Task: estimate the GGA-PBEsol result for ordered CdS0.5Se0.5 [P3m1].
Answer: formation energy -0.59 eV/atom

Task: estimate the PBEsol+SOC result for C1 Pd2 [I4/mcm] (remark: doubtful: it includes the strain energy of another functional's geometry).
Answer: formation energy 0.84 eV/atom